Computed values

formula, symmetry, case, theory, remark, net spin moment [μB/atom], measured
ZrWCoSi2, I-4m2, -1.5% biaxial strain in the (001) plane, r²SCAN, -, 0.42, -
W6CoMn2Ni3, P4mm, -, PBEsol, doubtful, 0.27, -
ordered Mn3Si0.5Ge0.5C, I-42m, "+3% (001) biaxial strain, out-of-plane dimension fixed", r²SCAN, -, 1.56, -
C20H16Br4FeS8Se8, P-1, -1% [010] uniaxial strain, rVV10, -, 0.08, -
YMnCoGe2, I-4m2, -, r²SCAN, -, 0.72, -
hcp Ni, P6_3/mmc, -, WC, -, 0.63, Ni (Fm-3m): saturation moment per atom = 0.606 μB (extrapolated to 0 K)
NiCuF6, R-3, -, r²SCAN, doubtful, 0.12, -
MnCo3Fe2Ni2, P-4m2, -, HSE12s, not the ground state, 2.08, -
Eu2H3F, P-3m1, -, HSE06, -, 2.33, -
FeSb2O6, P-31m, -, PBEsol, -, 0.45, -
KUCuS3, Cmcm, +0.5% uniaxial strain along [001], PBEsol+SOC, -, 0.28, -
Fe3CoMnNi, P4mm, biaxially strained by +1.6% in the (001) plane, PBEsol, -, 1.81, -
anhydrous copper nitroprusside (FeCuC5N6O), -, "+1.6% (110) biaxial strain, out-of-plane dimension fixed", MS1, -, 0.07, -
PbMn2S6, P-31m, -, LDA, not the ground state, 0.50, -
MnAl6Pb2, P-62m, -, HISS, -, 0.24, -
MnF2, P4/nbm, -, HSE06, -, 0.00, -